First-principles data

According to ωB97M-V//r2SCAN+rVV10, the etch step (*Si)SiCl3 + HCl(g) → *SiH + SiCl4(g) (HCl breaking the last Si-Si back bond; once the site has reacted with 2 HCl) on (2×1)-reconstructed Si(100) carrying one Cl on every dimer atom (periodic surface cell, 1.18 nm² in area) (remark: not checked against measurements; includes the strain of a crowded layer) has an adsorption energy before reaction (negative if bound) of -0.17 eV.

According to rev-vdW-DF2//r2SCAN+rVV10, the etch step PF3(g) → F (on 1 Si) + PF2 (on 1 N), with the surface's N-Si and N-Si parted (PF3 breaking its P-F bond) on unpassivated β-Si₃N₄ (101̄0) surface (simulation box with 1.32 nm² in-plane area) (remark: not checked against measurements) has an adsorption energy before reaction (negative if bound) of -0.67 eV and a reaction energy (from the separated reactants to the product) of -3.94 eV.

According to ωB97M-V//r2SCAN+rVV10, the etch step *Hf + *OH + HBr(g) → *Hf-Br + H2O(g) (HBr turning OH into H2O) on amorphous HfO₂ (6.7 OH/nm²) (periodic surface cell, 1.19 nm² in area) (remark: not checked against measurements; one patch of a glass that a learned potential made) has an adsorption energy before reaction (negative if bound) of -0.52 eV, a reaction energy (from the separated reactants to the separated products) of -0.65 eV, a reaction energy (from the separated reactants to the separated products, at the best site found) of -0.76 eV, a reaction energy (from the separated reactants to the adsorbed products, before desorption) of -1.21 eV and a desorption energy of the gaseous product of 0.57 eV.

At the ωB97M-V//r2SCAN+rVV10 level, the reaction SiHCl(g) + H* → SiH2Cl* (insertion in a surface bond) at a surface Ge atom next to Si on Si(001)-2x1:H (slab model with a 2.36 nm² lateral cell) (remark: not checked against measurements) shows an adsorption energy before reaction (negative if bound) of -0.77 eV and a reaction energy (from the separated reactants to the product) of -2.43 eV.

At the rev-vdW-DF2//r2SCAN+rVV10 level, the ligand transfer O* + SF4 → O-SF3* + F*, which hands F to a top Si atom (originally bonded to 4 O) on amorphous SiO₂ containing 1.4 free OH per nm² (periodic surface cell, 1.45 nm² in area) (remark: not checked against measurements; one patch of a glass that a learned potential made; the site is in a strained three-membered ring; the surface is metastable, as it has a lower form) shows an adsorption energy before reaction (negative if bound) of -0.43 eV.

According to rev-vdW-DF2//r2SCAN+rVV10, the reaction AsH3(g) → AsH2* + H* (dissociative adsorption) at the two atoms of one dimer (bare Ge and bare Ge) on clean Ge(001)-2×1, strained by +1.5% in its plane (2.64 nm² cell) (remark: not checked against measurements) has an adsorption energy before reaction (negative if bound) of -0.62 eV and a reaction energy (from the separated reactants to the product) of -1.40 eV.